First-principles data

Task: estimate the r2SCAN+rVV10 result for one NH3 molecule in hydrogenated amorphous silicon carbide (a-SiC:H, 42 at.% H, Si40C44H60 cell) (at one cell's lowest site, centred 2.42 Å from the nearest atom of the undisturbed glass, closest contact H to H 1.77 Å, at rest) (remark: the glass is a bond-switching model).
Answer: highest harmonic vibrational wavenumber of the guest in the rigid glass 3550 cm-1, guest harm. vib. freq. (2nd highest, glass fixed) 3530 cm-1, rigid-host harmonic frequency ω of guest mode 3 (in descending order of frequency) 3420 cm-1, 4th highest harmonic eigenfrequency of the guest with the glass immobilised 1630 cm-1, 5th highest harmonic eigenfrequency of the guest with the glass immobilised 1630 cm-1 and 6th highest harmonic eigenfrequency of the guest with the glass immobilised 1050 cm-1

Q: What does r2SCAN+rVV10 give for one NO molecule in SiO2 glass (at one cell's lowest site, centred 3.14 Å from the nearest atom of the undisturbed glass, closest contact N to O 2.99 Å, at rest) (remark: a learned potential made the glass; the search can miss sites where the gas takes an electron or reacts)?
A: The highest harmonic vibrational wavenumber of the guest in the rigid glass is 1980 cm-1, the guest harm. vib. freq. (2nd highest, glass fixed) is 110 cm-1, the rigid-host harmonic frequency ω of guest mode 3 (in descending order of frequency) is 90 cm-1, the 4th highest harmonic eigenfrequency of the guest with the glass immobilised is 60 cm-1, the 5th highest harmonic eigenfrequency of the guest with the glass immobilised is 50 cm-1 and the 6th highest harmonic eigenfrequency of the guest with the glass immobilised is 30 cm-1.

Task: estimate the r2SCAN+rVV10 result for one Xe atom in C96H54 model of a-C:H at 36 at% H (at one cell's bottleneck, in a ring of 15 C atoms, centred 0.39 Å from the nearest atom of the undisturbed glass, closest contact Xe to C 2.04 Å, at the transition state) (remark: the glass is a bond-switching model; the gas is partly an ion, which semilocal DFT favours).
Answer: highest harmonic vibrational wavenumber of the guest in the rigid glass 260 cm-1 and guest harm. vib. freq. (2nd highest, glass fixed) 150 cm-1

Q: What does r2SCAN+rVV10 give for one HF molecule in Si32P4O74 model of phosphosilicate glass with one phosphorus atom per eight silicon atoms (at one cell's lowest site, centred 2.23 Å from the nearest atom of the undisturbed glass, closest contact H to O 1.48 Å, at rest) (remark: the glass is a bond-switching model)?
A: The highest harmonic vibrational wavenumber of the guest in the rigid glass is 3010 cm-1, the guest harm. vib. freq. (2nd highest, glass fixed) is 940 cm-1, the rigid-host harmonic frequency ω of guest mode 3 (in descending order of frequency) is 880 cm-1, the 4th highest harmonic eigenfrequency of the guest with the glass immobilised is 290 cm-1, the 5th highest harmonic eigenfrequency of the guest with the glass immobilised is 110 cm-1 and the 6th highest harmonic eigenfrequency of the guest with the glass immobilised is 70 cm-1.

Q: What does r2SCAN+rVV10 give for one Xe atom in Si28B6P4O75 model of BPSG with three B and two P for every 14 Si (at one cell's lowest site, centred 2.86 Å from the nearest atom of the undisturbed glass, closest contact Xe to O 3.22 Å, at rest) (remark: the glass is a bond-switching model)?
A: The highest harmonic vibrational wavenumber of the guest in the rigid glass is 80 cm-1, the guest harm. vib. freq. (2nd highest, glass fixed) is 70 cm-1 and the rigid-host harmonic frequency ω of guest mode 3 (in descending order of frequency) is 50 cm-1.

Q: What does r2SCAN+rVV10 give for one Ne atom in hydrogenated amorphous silicon carbonitride (SiCN:H) with 21% H (modelled as Si46N32C26H28) (at one cell's bottleneck, in a ring of 8 Si, 4 C and 4 N atoms, centred 1.64 Å from the nearest atom of the undisturbed glass, closest contact Ne to H 1.97 Å, at the transition state) (remark: the glass is a bond-switching model; the top is approximate, as no saddle converged)?
A: The highest harmonic vibrational wavenumber of the guest in the rigid glass is 300 cm-1 and the guest harm. vib. freq. (2nd highest, glass fixed) is 140 cm-1.

Q: What does r2SCAN+rVV10 give for one H2O molecule in porous organosilicate glass (SiCOH) with two methyl groups to three Si (modelled as Si27C18O45H54) (at one cell's lowest site, centred 2.69 Å from the nearest atom of the undisturbed glass, closest contact H to O 1.99 Å, at rest) (remark: the glass is a bond-switching model)?
A: The 7th highest harmonic eigenfrequency of the guest with the glass immobilised is 140 cm-1 and the 8th highest harmonic eigenfrequency of the guest with the glass immobilised is 120 cm-1.

Task: estimate the r2SCAN+rVV10 result for one H2O molecule in SiOₓ (amorphous, x = 1.5, cell formula Si44O66) (at one cell's bottleneck, in a ring of 10 Si and 9 O atoms, centred 2.52 Å from the nearest atom of the undisturbed glass, closest contact H to O 1.76 Å, at the transition state) (remark: the glass is a bond-switching model).
Answer: highest harmonic vibrational wavenumber of the guest in the rigid glass 3800 cm-1, guest harm. vib. freq. (2nd highest, glass fixed) 3700 cm-1, rigid-host harmonic frequency ω of guest mode 3 (in descending order of frequency) 1620 cm-1, 4th highest harmonic eigenfrequency of the guest with the glass immobilised 530 cm-1, 5th highest harmonic eigenfrequency of the guest with the glass immobilised 420 cm-1 and 6th highest harmonic eigenfrequency of the guest with the glass immobilised 320 cm-1

Task: estimate the r2SCAN+rVV10 result for one H2 molecule in sp²-hybridized amorphous BN (at one cell's bottleneck, centred 1.6 Å from the nearest atom of the undisturbed glass, closest contact H to N 1.50 Å, at the transition state) (remark: the glass is a bond-switching model; for the intact gas, which may also react with the glass; the gas reacts beyond the saddle).
Answer: highest harmonic vibrational wavenumber of the guest in the rigid glass 3680 cm-1, guest harm. vib. freq. (2nd highest, glass fixed) 1210 cm-1, rigid-host harmonic frequency ω of guest mode 3 (in descending order of frequency) 1000 cm-1, 4th highest harmonic eigenfrequency of the guest with the glass immobilised 890 cm-1 and 5th highest harmonic eigenfrequency of the guest with the glass immobilised 750 cm-1

Q: What does r2SCAN+rVV10 give for one CH4 molecule in Si32C16O48H32 supercell representing OSG (SiCOH) with one CH2 bridge per three oxygen bridges (at one cell's bottleneck, centred 1.63 Å from the nearest atom of the undisturbed glass, closest contact H to H 1.97 Å, at the transition state) (remark: the glass is a bond-switching model; one of the path's saddles is unconfirmed, so the barrier may be too low)?
A: The highest harmonic vibrational wavenumber of the guest in the rigid glass is 3170 cm-1, the guest harm. vib. freq. (2nd highest, glass fixed) is 3170 cm-1, the rigid-host harmonic frequency ω of guest mode 3 (in descending order of frequency) is 3140 cm-1, the 4th highest harmonic eigenfrequency of the guest with the glass immobilised is 3030 cm-1, the 5th highest harmonic eigenfrequency of the guest with the glass immobilised is 1560 cm-1 and the 6th highest harmonic eigenfrequency of the guest with the glass immobilised is 1550 cm-1.

Task: estimate the r2SCAN+rVV10 result for one CH4 molecule in a-Si:H (10% H, H12Si108 cell) (at one cell's bottleneck, centred 1 Å from the nearest atom of the undisturbed glass, closest contact H to Si 2.10 Å, at the transition state) (remark: a learned potential made the glass; bonds of the glass change; what the saddle joins is unconfirmed; the barrier is only a lower bound for its path; one of the path's saddles is unconfirmed, so the barrier may be too low; a lower path may be missing).
Answer: 7th highest harmonic eigenfrequency of the guest with the glass immobilised 1270 cm-1, 8th highest harmonic eigenfrequency of the guest with the glass immobilised 1250 cm-1, 9th highest harmonic eigenfrequency of the guest with the glass immobilised 780 cm-1, 10th highest harmonic eigenfrequency of the guest with the glass immobilised 550 cm-1, 11th highest harmonic eigenfrequency of the guest with the glass immobilised 440 cm-1 and 12th highest harmonic eigenfrequency of the guest with the glass immobilised 430 cm-1

Task: estimate the r2SCAN+rVV10 result for one CH4 molecule in Si4O5N2 glass (at one cell's lowest site, centred 3.21 Å from the nearest atom of the undisturbed glass, closest contact H to O 2.49 Å, at rest) (remark: a learned potential made the glass).
Answer: highest harmonic vibrational wavenumber of the guest in the rigid glass 3150 cm-1, guest harm. vib. freq. (2nd highest, glass fixed) 3140 cm-1, rigid-host harmonic frequency ω of guest mode 3 (in descending order of frequency) 3130 cm-1, 4th highest harmonic eigenfrequency of the guest with the glass immobilised 3020 cm-1, 5th highest harmonic eigenfrequency of the guest with the glass immobilised 1550 cm-1 and 6th highest harmonic eigenfrequency of the guest with the glass immobilised 1540 cm-1